Calculated properties

formula & space group & system & functional & remark & result \\
\hline
gaseous NbH & - & name: niobium monohydride & B2GP-PLYP-D3(BJ)//ωB97X-D3(BJ) & not checked against measurements; spin-contaminated & vertical electron affinity 0.60 eV \\
protolytic equilibrium [Ni(OH)$_{2}$(H$_{2}$O)$_{4}$] ⇌ [Ni(OH)$_{3}$(H$_{2}$O)$_{3}$]⁻ + H⁺ in aqueous medium & - & - & ωB97M-V/C-PCM//B3LYP-D4 with no outer waters and a literature proton hydration energy & the same calculation in ωB97M-V/SMD missed its lab check & pKa at 25 °C 15.5 \\
gaseous TaF4(NHtBu)⁺ & - & doublet, cation of: (tert-butylamido)tetrafluorotantalum & ωB97X-D3(BJ) & the ion is at best metastable & zero-point energy 3.998 eV \\
rearranged form of fluorinated β-Ga2O3(010), with terminal F and bridging F, after replacing 4.4 O per nm² by 2 F each & - & removal of one surface atom as GaF3(g), simulation cell with a 1.37 nm² cross-section parallel to the surface & r2SCAN+rVV10 & not checked against measurements; a rebuilt layer, which a real surface needn't reach; an upper bound & removal energy (at the easiest site found, with any ligands taken from the surface) 4.17 eV \\
amorphous SiO$_{2}$ surface at a coverage of 4.1 Si-CH$_{3}$ groups per nm² & - & Cl atom (bonded to Al) of intact adsorbed AlMe2Cl, adsorbed at an areal density of 0.69/nm² & r2SCAN on r2SCAN+rVV10 geometries & one small patch, and a learned potential made the glass & Bader charge of Cl (ground state) -0.83 e; Bader charge of Cl (with the core hole, counting its charge) 0.00 e; adsorbate's gain of Bader electrons with the core hole (which overstates the charge transfer) 0.08 \\
amorphous In-Ga-Zn oxide (In:Ga:Zn = 1:3:2) & - & O atom (bonded to 1 In and 2 Ga; 3.95 Å from the defect) at an O vacancy holding two H (charge 0; as two H on metals; the missing O was bonded to 2 In and 1 Ga; nearest metals In at 1.8 Å, Ga at 1.8 Å, In at 2.3 Å, Ga at 3.1 Å and Ga at 3.2 Å) & r²SCAN & not checked against measurements; a learned potential made the glass; with the core hole its sign may differ & initial-state O 1s binding-energy shift (relative to its element's mean in the defect-free film) 0.06 eV; initial-state O 1s binding-energy shift (relative to the same atom without the defect) 0.04 eV \\
orthorhombic titanium monosilicide & Pnma & 0.2 at% Ti above stoichiometry & r2SCAN + dilute-defect thermodynamics & this method missed its lab check on diffusion in compounds; a lower path may exist & effective activation energy at 300 °C of diffusion by the Si antisite-vacancy pair, formation plus migration (along c) 13.32 eV \\
hydrogen interstitial near the heterointerface of an amorphous HfO$_{2}$ film on amorphous In$_{3}$GaZn$_{2}$O$_{8}$ & - & on the a-In$_{3}$GaZn$_{2}$O$_{8}$ side, 3.0 Å from interface 1, bonds: 1 O at charge +1, 1 Ga and 1 In at charge -1 & HSE06 & one site in one model; one charge is only metastable; this method missed its lab check; includes rebonding & mass-weighted displacement ΔQ between the charge states (+1/0) 5.5 amu^½ Å \\
otherwise H-covered Si(001)-(2×1) with SB steps (rebonded) & - & reaction Br* + H* → HBr(g) (recombinative desorption) at the two atoms of the upper terrace's last dimer (Ge-Br and Ge-H), cell cross-section 4.73 nm² parallel to the surface & rev-vdW-DF2//r2SCAN+rVV10 & r2SCAN+rVV10 missed its lab check on barriers; a lower path may exist; the saddle may be that of another motion & activation barrier 1.74 eV; reverse barrier (from the adsorbed products) 0.03 eV; overall barrier (largest rise from any state to a later one, desorption included) 2.02 eV \\
W & Im-3m & S trapped at a vacancy, S next to 9 W, including the vacancy's formation, S taken from S2 gas & PBEsol on rescaled r2SCAN geometries & not checked against measurements & solution energy (without zero-point energy) 1.24 eV; solution energy (with zero-point energy from r2SCAN) 1.25 eV \\
reaction Ru(dmbd)(CO)3* → Ru(dmbd)(CO)2* + CO* on Ru(0001) precovered with 7.5 NH per nm² & - & 1.59 nm² cell, dmbd: 2,3-dimethylbutadiene & optB88-vdW//rev-vdW-DF2 & the same calculation in rev-vdW-DF2 missed its lab check on clean surfaces' barriers & activation barrier from the adsorbed reactant 0.15 eV; energy of the transition state relative to the gas-phase reactant -2.59 eV; energy of the transition state less that on the clean surface, both relative to the gas 0.77 eV \\
gas-phase dissociative electron attachment e⁻ + Si(nPr)Cl → SiCl⁻ + nPr & - & - & ωB97M-V//ωB97X-D3(BJ) & not checked against measurements & thermochemical threshold energy at 0 K 1.92 eV \\